First-principles data

[TASK] V_Ga near the SiO2/(1-100)-oriented GaN interface, depth 3.4 Å in GaN from interface 2, 4 N nearest neighbours (remark: one site in one model; a metastable level in HSE06; a broken-symmetry spin state; the same calculation in HSE06 missed its lab check): (+1/0) charge transition level above the VBM of GaN = 0.10 eV